Within PBE, a neutral vacant Pd site (Va_Pd) in cubic Laves phase SrPd2 (space group Fd-3m) (simulation box of 24 atoms) is found to have a mean outward shift of the defect site's first shell of neighbours of 0.008 Å and a largest shift of a host atom of 0.030 Å. Within PBE, the (010) surface of SnGeO4 (space group P21/c) (4.7 Å thick layer) is found to have an ionization potential of 8.2 eV.